{"compound": "BaC2N2Se2", "space_group": "C2/c", "method": "DD-RSH-CAM", "calculated smallest direct gap [eV]": 6.020}
{"compound": "RhTi6Te2", "space_group": "P-62m", "method": "PET-OMat-S (machine-learned potential)", "bulk modulus [GPa]": 113}
{"compound": "Al2PtFe", "space_group": "P4/mmm", "method": "DFT (LDA)", "lowest optical phonon at the zone centre (negative if imaginary) [cm⁻¹]": 137.4}
{"compound": "Ti2SSe2Te", "space_group": "P3m1", "method": "DFT-r2SCAN", "remark": "doubtful: it includes the strain energy of another functional's geometry", "energy of formation [eV per atom]": -1.23}